First-principles data

According to GAM, the neutral Ta vacancy (V_Ta) in intermetallic Ta2PtAl3 (space group No. 166) (24-atom cell, from the pure elements) (remark: doubtful: it includes the strain energy of another functional's geometry) has a formation energy of 5.3 eV.